{"compound": "tetragonal Ge1 Mg2 Pt1 Sr1(100) surface", "space_group": "I4mm", "system": "8.8 Å film", "method": "r²SCAN+SOC", "E_vac − EF [eV]": 3.4}
{"compound": "tetragonal Cu1 Pd5 Se8", "space_group": "I-4m2", "system": "neutral V_Pd defect (6-fold site), 28-atom cell", "method": "BEEF-vdW", "D(E) averaged from about 0.4 eV below to about 0.4 eV above EF [states/eV per atom]": 0.571}
{"compound": "monoclinic F2 H3 K5(010) surface", "space_group": "C2/m", "system": "7.7 Å film", "method": "GGA-PBEsol", "CBM depth below vacuum [eV]": 0.9}
{"compound": "Cs2Te3", "space_group": "Cmc21", "system": "(110) surface, 20.6 Å film", "method": "GGA-PBEsol", "CBM depth below vacuum [eV]": 3.4}
{"compound": "orthorhombic Ag2 S3 Si1", "space_group": "Cmc21", "method": "GGA-PBEsol", "ΔEf [eV per atom]": -0.4}
{"compound": "hexagonal N1 Zn1 Zr2", "space_group": "P63/mmc", "method": "GGA-PBEsol", "D(E) averaged from about 0.4 eV below to about 0.4 eV above EF [states/eV per atom]": 0.550}
{"compound": "monoclinic Ba2 Ca1 Se4 Sn1", "space_group": "P2/m", "system": "As_Se defect (next to 3 Ba, 1 Ca and 2 Sn), 1 in 16", "method": "r²SCAN", "lattice parameter a [Å]": 7.716, "b lattice parameter [Å]": 4.474, "lattice parameter c [Å]": 7.768, "average nearest-neighbor distance at the 6-coordinate dopant site [Å]": 3.107, "relative change in volume per atom [%]": -0.256}
{"compound": "trigonal C2 Ga2 Mn1 Ta3", "space_group": "P3m1", "system": "Mo_Ta defect (site 2 of 3), 1 in 12", "method": "HSE06", "D(E) averaged from about 0.4 eV below to about 0.4 eV above EF [states/eV per atom]": 0.258, "spin polarisation in the vicinity of the Fermi level [%]": 4.99, "max. atomic spin moment ms [Bohr magnetons]": 3.676}